Calculated properties

When cubic CuInGa4O8 in F-43m is calculated with DFT (PBEsol), the formation enthalpy is -1.7 eV/atom. When rhombohedral CdAl4As4Te in R3m is calculated with DFT (PBEsol), the θ_D from the mean sound velocity is 305.0 K. We ran LDA (VWN) on rhombohedral Sc4S in R-3m and found that its density of states within about 0.2 eV of the Fermi energy is 1.417 states/eV per atom. We ran PET-MAD-S 1.6 (machine-learned potential) on tetragonal BaGaAlS4 in P4/nbm and found that its lowest optical-branch frequency at the BZ center (negative for an imaginary mode) is 45.87 1/cm, its direction-averaged lattice contribution to the thermal conductivity at 300 K is 3.526 W m-1 K-1, its κ_ph(300 K) perpendicular to the c axis is 2.008 W m-1 K-1, its c-axis component of the lattice thermal conductivity tensor at 300 K is 6.561 W m-1 K-1 and its average κ_L at 300 K (isotopically pure) is 3.561 W m-1 K-1. We ran PET-OMAD-S+D3(BJ) (machine-learned potential) on Na6Al2As3P in Cm (remark: doubtful: it relaxed to a cell whose proportions differ from the given one's by over 8%) and found that its transverse elastic wave velocity in the polycrystal is 2.359 km/s and its θ_D from the mean sound velocity is 281.0 K. We ran DFT (PBEsol) on tetragonal Sr4SbBiO in I4mm and found that its theoretical minimum direct band gap is 0.993 eV. We ran PET-OMat-S+D3(BJ) (machine-learned potential) on trigonal MoSiGe in P3212 (under an applied pressure of 9 GPa) and found that its volume per atom is 13 A^3/atom. We ran DFT-LDA on tetragonal ordered Hf0.5Ti0.5Au in P4mm and found that its density of states within about 0.2 eV of the Fermi energy is 0.534 states/eV per atom and its mean Fermi velocity ⟨v_F⟩ is 4.323 10⁵ m/s. We ran OFR2 on tetragonal V3Mo5 in P4/mmm and found that its volume per atom is 14 A^3/atom. We ran hybrid DFT (HSE06) on orthorhombic SrRh2Sn2 in Fmmm and found that its volume per atom is 23 A^3/atom. When PdSb2 in Pnnm (-1.2% uniaxial strain along [010]) is calculated with vdW-DF3-opt2, the density of states within about 0.2 eV of the Fermi energy is 0.389 states/eV per atom, the total energy per atom referenced to zero strain is 1.308 meV atom⁻¹ and the uniaxial stress (tension positive) is -1.539 GPa. We ran DFT (PBEsol) on tetragonal SrCa2Zn in P4/mmm and found that its formation enthalpy is -0.1 eV/atom. We ran r2SCAN+SOC on Sr2SnSiGe in Pm and found that its density of states within about 0.2 eV of the Fermi energy is 0.298 states/eV per atom. When SrCd2F6 in P-31m is calculated with r2SCAN+D3(BJ), the volume per atom is 16 A^3/atom. When tetragonal BeZn3Se4 in I-42m is calculated with DFT (r2SCAN), the formation enthalpy is -0.9 eV/atom. When tetragonal lithium aluminium oxide in I-42d is calculated with DD-RSH-CAM, the theoretical minimum direct band gap is 9.709 eV.